Computed values

Formula; Space group; Functional; Result
SrBaAsBr; #160; r2SCAN+rVV10; "electric field gradient (EFG) V_zz at bromine nuclei -3.14 ×10²¹ V/m²; bromine electric field gradient (EFG) asymmetry parameter 0.00; absolute value of eQV_zz/h at the bromine nucleus 23.5 MHz; Br NQR frequency ν_NQR (highest line) 11.7 MHz"
BaAg₃Na₄F₁₂; #204; r²SCAN; "electric field gradient (EFG) V_zz at barium nuclei 0.00 ×10²¹ V/m²; electric field gradient (EFG) V_zz at fluorine nuclei 10.2 ×10²¹ V/m²; fluorine electric field gradient (EFG) asymmetry parameter 0.04"
Ir₄Ca₂Ge₃Si; #115; r²SCAN; "electric field gradient (EFG) V_zz at calcium nuclei 0.67 ×10²¹ V/m²; calcium electric field gradient (EFG) asymmetry parameter 0.29; absolute value of eQV_zz/h at the calcium nucleus 0.660 MHz; Ca NQR frequency ν_NQR (highest line) 0.140 MHz; electric field gradient (EFG) V_zz at silicon nuclei -2.04 ×10²¹ V/m²; silicon electric field gradient (EFG) asymmetry parameter 0.00"
GaPdNiLa; #164; r²SCAN; "electric field gradient (EFG) V_zz at lanthanum nuclei -8.05 ×10²¹ V/m²; lanthanum electric field gradient (EFG) asymmetry parameter 0.00; absolute value of eQV_zz/h at the lanthanum nucleus 40.1 MHz; La NQR frequency ν_NQR (highest line) 8.59 MHz; electric field gradient (EFG) V_zz at nickel nuclei 6.61 ×10²¹ V/m²; nickel electric field gradient (EFG) asymmetry parameter 0.00"
InCoNaF₆; #163; r2SCAN+U; "electric field gradient (EFG) V_zz at sodium nuclei 0.163 ×10²¹ V/m²; sodium electric field gradient (EFG) asymmetry parameter 0.00; absolute value of eQV_zz/h at the sodium nucleus 0.409 MHz; Na NQR frequency ν_NQR (highest line) 0.205 MHz; electric field gradient (EFG) V_zz at cobalt nuclei 9.65 ×10²¹ V/m²; cobalt electric field gradient (EFG) asymmetry parameter 0.00"
ZnZr₅Si₃; #193; r²SCAN; "electric field gradient (EFG) V_zz at zinc nuclei -2.49 ×10²¹ V/m²; zinc electric field gradient (EFG) asymmetry parameter 0.00; absolute value of eQV_zz/h at the zinc nucleus 7.36 MHz; Zn NQR frequency ν_NQR (highest line) 2.21 MHz; electric field gradient (EFG) V_zz at silicon nuclei 1.91 ×10²¹ V/m²; silicon electric field gradient (EFG) asymmetry parameter 0.99"
Sn₂RhTi₆; #189; r²SCAN; "electric field gradient (EFG) V_zz at rhodium nuclei 18.5 ×10²¹ V/m²; rhodium electric field gradient (EFG) asymmetry parameter 0.00; electric field gradient (EFG) V_zz at tin nuclei 18.7 ×10²¹ V/m²; tin electric field gradient (EFG) asymmetry parameter 0.00"
NbPd6Al; P4/mmm; r²SCAN; "electric field gradient (EFG) V_zz at niobium nuclei 1.47 ×10²¹ V/m²; niobium electric field gradient (EFG) asymmetry parameter 0.00; absolute value of eQV_zz/h at the niobium nucleus 11.4 MHz; Nb NQR frequency ν_NQR (highest line) 1.90 MHz; electric field gradient (EFG) V_zz at aluminum nuclei -0.01 ×10²¹ V/m²"